Simulation summary

When unstrained ZnTa2O6 (Pbcn) is measured, the band gap is 4.36 eV. According to DFT-HSE06, trirutile zinc tantalate (+0.5% (100) biaxial strain) has a calculated energy band gap of 4.39 eV. At the DFT-r2SCAN level, monoclinic sodium nickel dioxide (-0.75% (001) biaxial strain) shows a longest Na–X distance (X = first-shell neighbor) of 2.334 Å and an ε_⊥ (normal to the (001) plane) of 0.486 %.